Simulation summary

| Compound | System | Functional | Remark | Decades of uptake selectivity, oxidised Cu over SiO<sub>2</sub>, at 150 °C | Decades of uptake selectivity, oxidised Cu over SiO<sub>2</sub>, at 250 °C | Decades of uptake selectivity, oxidised Cu over SiO<sub>2</sub>, at 350 °C |
|---|---|---|---|---|---|---|
| Cu2O(100) with 5.6 bridging OH per nm² (a model of copper's native oxide) versus amorphous SiO2 with 4.1 OH per nm² | initial uptake of bis(tert-butylimido)bis(dimethylamido)molybdenum with no inhibitor, precursor at 10 Pa | transition-state theory on rev-vdW-DF2//r2SCAN+rVV10 (no better than guessing on published processes) | this method missed its lab check on sticking probabilities; first steps on ideal surfaces, not a film's selectivity; one patch of a glass that a learned potential made; the slab has a lower form; this approach missed its lab check on selectivity; uptake on SiO2 may be too high | -2.8 | -4.2 | -5.1 |